First-principles data

Compound  Case  Method  Remark  Energy of the substitutional Pd above the most stable state of Pd there [eV]  Energy of the pair of substitutional Pd and a vacancy on Cu sites above the most stable state of Pd there [eV]
in-plane Pd diffusion at the Cu(111)/TiN(111) coincidence interface (Ti-terminated TiN)  matched at 4:3 surface cells, rotated by 30°, TiN strained by -2.4% and -2.4%  r²SCAN  this method missed its lab check; an idealized interface  0.00  0.90
migration of Pd atoms through the bulk copper lattice  -  GGA-PBEsol  the same calculation in r2SCAN missed its lab check  0.00  1.23